DFT-r2SCAN predicts that a (101)-oriented monoclinic SnNbO₃F surface (space group #9) has a surface energy γ of 0.6 J/m^2. DFT-r2SCAN gives a (101)-oriented orthorhombic Zr₂Rh₃Si₄ surface (space group #64) a surface energy γ of 1.7 J/m^2. DFT-r2SCAN gives a (100)-oriented tetragonal TaWOs₄Al₂ surface (space group #123) a surface energy γ of 2.6 J/m^2. DFT-r2SCAN predicts that a (102)-oriented tetragonal ThCr₂Si₂C surface (space group #123) has a surface energy γ of 1.8 J/m^2. r²SCAN+rVV10 gives the (13-41) surface of rhombohedral BaCl₂ (barium chloride) (space group #166) a surface energy γ of 0.3 J/m^2. r²SCAN+rVV10 gives the (10-12) surface of CaAuBi (space group P63/mmc) a surface energy γ of 0.5 J/m^2. DFT-r2SCAN predicts that a (103)-oriented tetragonal Mn₂BeAs₂ surface (space group #137) (remark: may be polar) has a surface energy γ of 0.8 J/m^2. DFT-r2SCAN gives a (211)-oriented tetragonal TiFeAl₂ surface (space group #139) (remark: perhaps lowered by a distortion) a surface energy γ of 1.6 J/m^2.